First-principles data

Compound & System & Theory & Remark & Electron energy at the peak of the ionization cross section [eV] \\
\hline
gaseous SiCl(OEt) & name: chloro(ethoxo)silicon & binary-encounter-Bethe (BEB) theory on G0W0 levels//ωB97X-D3(BJ) & not checked against measurements & 72 \\